First-principles data

PBE0 gives Na2NiCrF7 (space group Imma) a largest on-site spin moment of 2.901 μB.
DFT-r2SCAN predicts that PdCo2RhO6 (space group R3) (R3 order with 75% unlike pairs) (remark: doubtful: the run may have ended in a false, metastable or unconverged electronic or spin state) has a density of states within about 0.4 eV of the Fermi energy of 0.498 states/eV per atom, a spin polarisation in the vicinity of the Fermi level of 30.66 % and a largest on-site spin moment of 1.652 μB.
DFT-r2SCAN gives Cd2Zr3O8 (space group C2/m) (biaxial ε∥ = +0.5%, (010) plane) a calculated band gap Eg of 3.71 eV.
DFT-r2SCAN gives RbCaLuF6 (space group P-6) a calculated band gap Eg of 7.91 eV.
r2SCAN+SOC predicts that CoAl2 (space group I4/mmm) (remark: doubtful: a missing or small moment may come from starting with too little spin, or none) has a density of states within about 0.2 eV of the Fermi energy of 0.516 states/eV per atom.
DFT-PBEsol predicts that Sb2S2Te (space group I4/mmm) has a lowest optical phonon frequency at Γ (imaginary shown as negative) of -63.30 cm-1, an optical reflectivity at a wavelength of 589 nm of 65.88 %, an index of refraction at 589 nm of 4.909, an optical constant k at λ = 589 nm of 4.758, an index of refraction at 193 nm of 1.225 and an optical constant k at λ = 193 nm of 1.761.
SevenNet-0 (machine-learned potential) gives Mn4FeNi3 (space group Pmmm) a lowest optical phonon frequency at Γ (imaginary shown as negative) of 48.11 cm-1.
DFT-r2SCAN predicts that Ti2NiZn5 (space group I4/mmm) has a density of states within about 0.2 eV of the Fermi energy of 0.658 states/eV per atom.
MACE-MPA-0+D3(BJ) (machine-learned potential) predicts that sulphur (S) (space group P3221) ((11-20) in-plane biaxial strain of +4.5%, no out-of-plane cell relaxation) has an elastic strain energy of 16.38 meV atom⁻¹ and a direction-averaged in-plane stress σip (positive for tension) of 2.026 GPa.
PBEsol+D3(BJ) gives BaIn2O4 (space group I4/mmm) a mh* (harmonic average over directions) of 1.333 m0, a polycrystalline shear modulus in the Voigt-Reuss-Hill approximation of 48.01 GPa, a modulus of elasticity (Hill average) of 126.9 GPa, a C11 of 190.6 GPa and a C12 of 52.02 GPa.
DFT-r2SCAN predicts that HfV8Mo2W (space group P3m1) (at 10 GPa) has a ΔV/V0 of -4.226 %.
r2SCAN+rVV10 predicts that Ni5LiP (space group P4/mmm) (+4.5% uniaxial deformation along [110], cell otherwise fixed) has a density of states within about 0.2 eV of the Fermi energy of 0.834 states/eV per atom, a spin polarisation in the vicinity of the Fermi level of -56.95 %, a largest on-site spin moment of 0.547 μB, an elastic strain energy of 17.81 meV atom⁻¹ and a uniaxial stress σ (positive in tension) of 10.96 GPa.